According to r2SCAN+rVV10, the reaction [C5H9O2]* + HfCl4 → Cl* + [C5H9O2]HfCl3* at a full inhibitor layer of pivalic acid (bound by tBuCOOH + OH* → C5H9O2* + H2O; 3.3 per nm²) on a-HfO2 (6.7 OH/nm²) (1.19 nm² supercell) (remark: one patch of a glass that a learned potential made) has a shorter reacting Hf–O bond distance at the saddle point of 2.46 Å, a max of the two reacting Hf-O distances at the TS of 2.72 Å, a shorter reacting Cl–Hf bond distance at the saddle point of 2.48 Å and a max of the two reacting Cl-Hf distances at the TS of 3.91 Å.